First-principles data

| formula | space group | case | method | remark | result |
|---|---|---|---|---|---|
| Ca2SnTe3 | Immm | uniaxial [010] strain of -1% | hybrid DFT (HSE06) | - | calculated E_gap 1.54 eV |
| Ba3AlO | Pm-3m | - | DFT (PBEsol) | - | V/N 31.2 A^3/atom |
| Li2PdIn | F-43m | - | DFT (r2SCAN) | - | V/N 16.1 A^3/atom |
| V3Cr | P4/mmm | keeping the Ta3Cr lattice | SevenNet-l3i5 (machine-learned potential) | - | lowest zone-centre optic mode frequency (negative when imaginary) -112.0 cm⁻¹ |
| Ga3AlN3As | Pm | - | hybrid DFT (HSE06) | - | N(E) within ~0.4 eV of EF 0.031 states/eV per atom |
| Sc6Ga2C | Fm-3m | keeping the Sc6Ga2O lattice | SCAN | doubtful: the average over energy may be far from the value at the Fermi level itself, and can even change the other way | N(E) within ~0.2 eV of EF 0.800 states/eV per atom |
| CuAlS2 | P63/mmc | -1.2% uniaxial strain along [11-20] | DFT (r2SCAN) | - | E_strained − E_unstrained 0.943 meV atom⁻¹; σ_uniaxial (tensile > 0) -1.375 GPa |
| Li2AgAuTiS4 | I222 | - | DFT (r2SCAN) | - | ρ 4.386 g/cm³; ⟨dNN⟩ 2.392 Å; lattice parameter a 5.818 Å; unit cell dimension b 5.961 Å; unit-cell edge length c 10.80 Å; average nearest-neighbor distance around Ag (CN = 4) 2.545 Å |